DFT results

| crystal | symmetry | case | method | remark | result |
|---|---|---|---|---|---|
| cluster of 2 Mo atoms on a MoTe2 monolayer | - | - | r2SCAN+rVV10 | this method missed its lab check; reactions weren't searched for, so a lower one may exist | energy of a surface-bond-breaking form relative to the ground-state intact form -5.27 eV |
| RP Sr2TiO4 | - | (001) film at +3% biaxial strain, space group Aea2, the ideal Ruddlesden-Popper cell's axes a ≤ b, single domain at 0 K and fixed strain | LDA | the same calculation in r2SCAN+rVV10 missed its lab check; functionals give different space groups; the cell is polar, so this may be a frozen ferroelectric's response | cross-plane relative permittivity εr from the D–E chord between ±1 MV/cm 15.9; field-induced polarization perpendicular to the film at 1 MV/cm 1.32 μC cm⁻²; energy stored per unit volume at a through-thickness field of 1 MV/cm 0.66 J/cm³ |
| amorphous ternary oxide containing gallium and zinc in a mole ratio of 1 to 5 | - | Zn atom (bonded to 4 O at 1.92 to 2.10 Å), no defects, quench #2 | r²SCAN | such values missed their lab check; a learned potential made the glass | zinc-67 quadrupolar coupling C_Q 23.4 MHz; η (EFG) 0.40 |
| second transition state in the aqueous cleavage of the Si-N bond of Si(NH2)2F-NHSiH3 (a cluster model of silicon nitride) by water (helped by F⁻) | - | 3 further explicit waters, etchant at 1 mol/L, associative path; at this point: 2 H transfers | B3LYP-D4/C-PCM | - | length of the Si–N bond to the leaving group 1.745 Å; imaginary frequency magnitude 324 cm^-1 |
| AlN (wurtzite), Ca content 8.33% and Hf content 8.33% of cation sites | - | (0001) film, biaxial strain ε = +1%, one Al40Ca4Hf4N48 quasirandom cell, no domain walls | r2SCAN+rVV10 | not checked against measurements | piezoelectric coefficient e33 1.97 C/m²; piezoelectric coefficient e31 -0.60 C/m²; piezoelectric coefficient e15 -0.27 C/m²; clamped-film piezoelectric coefficient e31,f -1.46 C/m² |
| bare ruthenium (0001) substrate | - | band of the bend of CH bonded to two C and Ru (mixed with the bend of NH bonded to C and Ru; C-C stretch of CH bonded to two C and Ru; the 7th highest in wavenumber of 7 such; 5 modes per cell) at the reacting site after the step aniline → NHPh* + H* (aniline dissociates at a bond to H), lateral cell size 1.0 nm² | r2SCAN+rVV10 | such values missed their lab check in r2SCAN+rVV10; the product may have lower forms | position of the band's lowest-lying mode in the harmonic approximation 746 cm^-1; max. harmonic freq. in the band 810 cm^-1 |
| amorphous phase of In-Ga-Zn-O with 4:2:3 cation stoichiometry | - | O atom (bonded to 4 Zn; 3.96 Å from the defect) at interstitial H (charge +1; as a hydroxyl; nearest metals Zn at 2.2 Å, Zn at 2.6 Å, In at 2.6 Å, In at 2.7 Å and In at 2.8 Å) | r²SCAN | not checked against measurements; a learned potential made the glass; without the cell's charged background, about 0.2 eV higher per unit of positive charge; with the core hole its sign may differ | initial-state chemical shift of the O 1s binding energy from its mean in the defect-free film 0.28 eV; initial-state chemical shift of the O 1s XPS binding energy from the same atom's defect-free value 0.12 eV |
| gaseous WF4(OH)⁻ | - | triplet, anion of: tetrafluoro(hydroxo)tungsten | ωB97X-D3(BJ) | a ground state's spin is unsure | minimum center–ligand bond length r(W–F) 1.910 Å; longest W(center)–F(ligand) distance 2.025 Å; internuclear separation R(W–O) 1.909 Å; smallest F–W–F bond angle 88 deg; maximum bond angle θ(F-W-F) 179 deg; smallest ∠(F–W–O) 82 deg |
| amorphous SiO2 with 4.1 OH/nm² | - | reaction O-H* + Ru(dmbd)(CO)3 → O-Ru(CO)3(dmbd·H)* (Ru(dmbd)(CO)3 = tricarbonyl(2,3-dimethylbutadiene)ruthenium) at a full inhibitor layer of butylphosphonic acid (bound by BuPO3H2 + OH* → PC4H10O3* + H2O; 3.4 per nm²), lateral cell area: 1.45 nm² | r2SCAN+rVV10 | not checked against measurements; from a constrained structure, not a true saddle; one patch of a glass that a learned potential made; the slab has a lower form | ΔETS (vs. separated reactants) 4.60 eV; activation energy Ea referenced to the adsorbed state 5.33 eV |
| Mo(110): cyclo[CCCHCH(O)CHCH]* → cyclo[CCCCHCH(O)CH]* + H* | - | - | harmonic transition-state theory on optB88-vdW//rev-vdW-DF2 | the same calculation in rev-vdW-DF2 missed its lab check on barriers | log10 of the forward rate constant in s⁻¹ at 200 °C -0.4; log10 of the forward rate constant in s⁻¹ at 300 °C 2.0; log10 of the forward rate constant in s⁻¹ at 400 °C 3.7; log10 of the site-normalized backward rate constant in s⁻¹ at unit coverages, 300 °C 3.8 |
| isolated system of one neutral vanadium atom and one neutral arsenic atom | - | interaction energy as a fraction of the bare internuclear repulsion, lowest state identified | scalar-relativistic r2SCAN | not checked against measurements; r2SCAN's free V atom has a configuration that isn't the lowest in CCSD(T) | screening function at an interatomic distance of 0.9 Å 0.0138; screening function at an interatomic distance of 1 Å 0.00970; screening function at an interatomic distance of 1.1 Å 0.00673; screening function at an interatomic distance of 1.2 Å 0.00457; screening function at an interatomic distance of 1.3 Å 0.00308; screening function at an interatomic distance of 1.4 Å 0.00204 |
| hydroxylated wurtzite ZnO(0001) with 5.6 bridging OH per nm², after adsorbing 5.5 HF per nm² | - | lateral cell area of 1.08 nm² | RPBE//r2SCAN+rVV10 | a rebuilt layer, which a real surface needn't reach; the polar slab has an unscreened field | vacuum-level shift ΔE_vac from the unmodified surface, with the slab-interior potential as reference 2.98 eV |
| Cu at a Si site of the [001] Σ5 (310) symmetric tilt grain boundary in C1 (CaF2-type) CoSi2 | - | solute concentration at the boundary of 1 atom/0.89 nm² | r²SCAN | not checked against measurements; the host has moments that may be an artifact; the fracture surfaces are metastable | Rice-Wang change in cleavage work per impurity atom (negative when embrittling), impurity at its minimum-energy site on either cleaved surface -0.27 eV; solute-induced change in work of separation, with the solute at its most stable site on either fracture surface -0.05 J/m²; free-surface segregation energy ΔE_seg^FS in CoSi2, relative to the solute on a substitutional bulk site, for the most stable site on either fracture surface (negative = segregation favored) -1.54 eV |
| single Au atom adsorbed on the (10-1) surface (Al/Au termination) of P21/m-structured AuAl | - | ideally cut from the bulk at the most stable terminating plane, unit-cell β of 92° | GGA-PBEsol | the same calculation in r2SCAN missed its lab check on pure metals' adatoms; may depend on the cell's size; this ideal face wouldn't be stable in equilibrium | diffusion barrier Em along [010] 0.24 eV; diffusion barrier along [010] measured from the lowest-energy metastable state on the pathway 0.08 eV |
| NO/m-ZrO2(-111) adsorption system, fluorinated surface with 18.0 fluorine atoms/nm² | - | adsorbed without dissociation, 0.75/nm² | RPBE-D3//r2SCAN+rVV10 | not checked against measurements; the surface is metastable, as it has a lower form | adsorption energy, negative when adsorption is favourable -0.19 eV |
| phosphorus-doped oxide (PSG) with 1 P per 8 Si (Si32P4O74 cell) | - | one HF molecule, at the bottleneck of one simulation cell, centered 2.12 Å from the nearest atom of the unperturbed glass, shortest guest–host contact H···O 1.96 Å | transition-state theory on r2SCAN+rVV10 | not checked against measurements; the glass is a bond-switching model; may hold only below about 10^-1 Pa; a lower path may be missing; uncertain by an order of magnitude or more; a real film may be far more permeable | log₁₀ gas permeability in mol·m/(m²·s·Pa), that cell, dilute limit, 25 °C -13.5 |
| common salt | Fm-3m | cleavage fracture on (100) planes, cleavage across an interplanar gap of 2.80 Å, exposing Na and Cl atoms on each side | r²SCAN | - | surface broken bond density Db 12.8 per nm²; constrained (uniaxial-strain) modulus M normal to the plane 60 GPa |
| a shorted capacitor of polar (Pca21) Hf0.5Zr0.5O2 (111) between W-ended WN(0001) electrodes | - | 6 cation planes thick, ordered alloy, NiAs-type WN strained to fit the film, abrupt single-domain model, polarization counted from cubic fluorite | RPBE on r2SCAN+rVV10 geometries | the same calculation in HSE06 missed its lab check | electron injection barrier at the electrode from which the polarization points away 1.20 eV; Φn (P pointing toward the interface) 1.78 eV; p-type Schottky barrier with polarisation pointing away from the interface 2.91 eV; Φp (P pointing toward the interface) 2.33 eV |
| Σ11 (113)[1-10] symmetric tilt grain boundary in rock-salt MgO | - | - | HSE | not checked against measurements | interfacial work of separation 1.54 J/m² |
| gaseous IrCp(thf) | - | name: (cyclopentadienyl)(tetrahydrofuran)iridium | ωB97X-D3(BJ) | a ground state's spin is unsure | charge on the Ir atom from Hirshfeld population analysis (HPA) -0.09 e; charge on the Cp moiety from Hirshfeld population analysis -0.15 e; Hirshfeld charge on the tetrahydrofuran ligand 0.24 e; Hirshfeld Nα − Nβ for the Ir atom 1.55; integrated spin density on the cyclopentadienyl moiety (Hirshfeld partitioning) 0.36; Hirshfeld spin population on the tetrahydrofuran ligand 0.09 |
| divanadium phosphide | Pnma | after r2SCAN structural relaxation, unit cell with b < a < c | PBEsol + Boltzmann transport with a constant relaxation time | the same calculation in r2SCAN missed its lab check on Hall coefficients for a constant mean free path | ordinary RH (B ∥ a, B → 0, 295 K) -1.98 ×10⁻¹⁰ m³/C; ordinary Hall coefficient for B ∥ b and ωcτ ≪ 1 at 295 K (RH < 0 for electrons) -2.66 ×10⁻¹⁰ m³/C; RH (ordinary, B → 0, B ∥ c, T = 295 K, negative if electron-like) -1.47 ×10⁻¹⁰ m³/C; ordinary Hall coefficient R0 in the weak-field limit at 295 K, averaged over directions (negative for electron-like carriers) -2.04 ×10⁻¹⁰ m³/C |
| LaScO3 perovskite | - | P21/c phase, (111) film, biaxial strain of -2%, a ≤ b ≤ c in pseudocubic notation | PBEsol on r2SCAN+rVV10 geometries | not checked against measurements | mean Born dynamical charge of oxygen in the a direction -2.69 e; average Z*bb(O) -2.80 e; avg. O Born effective charge (BEC, cc component) -2.80 e |
| splitting of chemisorbed SiBr2N(CH3)2 into adsorbed SiBrN(CH3)2 and a bromine adatom on Si-terminated TaSi2(10-12) | - | - | optB88-vdW//rev-vdW-DF2 | the same calculation in rev-vdW-DF2 missed its lab check | Ea from the adsorbed reactant 0.39 eV |
| Mo at the Σ5 (310)[001] symmetric tilt grain boundary in fcc Cu | - | one solute atom per 0.81 nm² | r²SCAN | not checked against measurements | ΔE_seg,FS from substitutional bulk Cu, minimum-energy site on either fracture surface, negative if bound -0.39 eV |